Computed values

* SrAg2Al3 (P6/mmm, No. 191): PET-MAD-S 1.6 (machine-learned potential) C44 38.65 GPa, polycrystalline Poisson's ratio ν (Hill average) 0.265, speed of sound (longitudinal, polycrystalline) 4.661 km/s, vt (polycrystal) 2.638 km/s, Debye temperature from elastic constants 319.8 K
* BaSrMo2O8 (Pm), -1.6% biaxial strain in the (100) plane: PET-OMAD-S (machine-learned potential) average volume per atom 16.0 Å3/atom